{"formula": "BiSb3O6", "sg": "No. 1", "xc": "rev-vdW-DF2", "density [g/cm3]": 6.23}
{"formula": "BaSrTiO4", "sg": "No. 107", "xc": "r²SCAN", "density [g/cm3]": 5.51, "decomposition energy (negative if stable) [meV/atom]": 24, "cohesive energy per atom [eV atom⁻¹]": 6.13}
{"formula": "Bi2AlReO8", "sg": "Pm", "xc": "r²SCAN", "density [g/cm3]": 6.44, "decomposition energy (negative if stable) [meV/atom]": 52, "cohesive energy per atom [eV atom⁻¹]": 5.08}
{"formula": "ScCuAs2", "sg": "No. 129", "xc": "GGA-PBEsol", "density [g/cm3]": 6.57, "N(EF) [per eV per atom]": 0.27}
{"formula": "SrAgBi", "sg": "No. 194", "xc": "r²SCAN", "density [g/cm3]": 7.40, "decomposition energy (negative if stable) [meV/atom]": -41, "cohesive energy per atom [eV atom⁻¹]": 3.04, "N(EF) [per eV per atom]": 0.01}
{"formula": "chalcopyrite-type ZnGeP2", "xc": "r2SCAN+rVV10", "density [g/cm3]": 4.21, "cohesive energy per atom [eV atom⁻¹]": 3.49, "experiment": "density = 4.17 g/cm³ (chalcopyrite)"}
{"formula": "VOs3Rh2", "sg": "No. 189", "xc": "r²SCAN", "density [g/cm3]": 16.70, "decomposition energy (negative if stable) [meV/atom]": 62, "cohesive energy per atom [eV atom⁻¹]": 6.82, "N(EF) [per eV per atom]": 0.52}
{"formula": "Y2O2(CN2)", "sg": "No. 164", "xc": "r²SCAN", "density [g/cm3]": 4.26, "decomposition energy (negative if stable) [meV/atom]": -66, "cohesive energy per atom [eV atom⁻¹]": 6.84}